First-principles data

* Fe2Co3Ni (No. 12): PBEsol+SOC N(E) within ~0.2 eV of E_F 0.901 states/eV per atom, largest on-site spin moment 2.545 Bohr magnetons, maximum absolute m_orb over all atomic sites 0.075 Bohr magnetons
* Eu2O2Se (P-3m1), -3% uniaxial strain along [11-20], other dimensions held: PBEsol N(E) within ~0.2 eV of E_F 1.875 states/eV per atom, near-E_F spin polarization 98.54 %, largest on-site spin moment 6.111 Bohr magnetons, elastic strain energy 7.933 meV per atom, uniaxial normal stress (compression negative) -4.974 GPa
* SrMgAg2Zn2 (No. 164): optB88-vdW N(E) within ~0.2 eV of E_F 0.417 states/eV per atom
* Hf2Nb2Al3 (No. 191): HISS N(E) within ~0.2 eV of E_F 0.440 states/eV per atom
* CaPdGe (No. 194): PBEsol N(E) within ~0.2 eV of E_F 0.517 states/eV per atom, direction-averaged Drude plasma frequency 5.438 eV, in-plane Drude plasma frequency 5.431 eV, c-axis unscreened plasma energy 5.450 eV, direction-averaged ρλ 11.80 10⁻¹⁶ Ω m², in-plane ρλ product 11.93 10⁻¹⁶ Ω m²
* MgScAg2 (No. 225), constrained to the MgScCu2 lattice: r2SCAN-L N(E) within ~0.2 eV of E_F 0.563 states/eV per atom, Fermi velocity averaged over the Fermi surface 5.644 10⁵ m/s
* SrLiO2 (No. 123), constrained to the SrAgO2 lattice: r2SCAN+D3(BJ)-ATM N(E) within ~0.2 eV of E_F 1.215 states/eV per atom, Fermi velocity averaged over the Fermi surface 1.797 10⁵ m/s, direction-averaged Drude plasma frequency 3.158 eV, in-plane Drude plasma frequency 3.778 eV, direction-averaged ρλ 10.95 10⁻¹⁶ Ω m², in-plane ρλ product 7.881 10⁻¹⁶ Ω m²
* Mg2PtPd (I4/mmm): PBEsol N(E) within ~0.2 eV of E_F 0.225 states/eV per atom, Fermi velocity averaged over the Fermi surface 10.48 10⁵ m/s, G_VRH 50.47 GPa, Hill-averaged Young's modulus 132.9 GPa, elastic stiffness coefficient c11 185.9 GPa, elastic stiffness coefficient c12 72.03 GPa